First-principles data

formula	space group	method	result
ZrGe3O8	P2/m, no. 10	DFT (PBE)	ρ_calc 5.719 g/cm3; average distance from each atom to its closest neighbor 1.942 angstrom; unit-cell edge length a 4.586 angstrom; cell parameter along the b axis 3.002 angstrom; c 9.219 angstrom; β (conventional cell) 90.35 deg
ScZnGaO4	R3m, no. 160	DFT (PBEsol)	ρ_calc 5.169 g/cm3; average distance from each atom to its closest neighbor 1.961 angstrom; unit-cell edge length a 3.268 angstrom; c 25.43 angstrom; mean distance between the gallium site and the 5 closest atoms 1.918 angstrom